Crystal & Space group & Method & Calculated bandgap [eV] & measured \\
\hline
Zn₂SeS & I4̄2d & DD-RSH-CAM with spin-orbit coupling & 3.5 & - \\
S & C2 & DD-RSH-CAM & 4.3 & S (Fddd): band gap 2.65 eV (direct) \\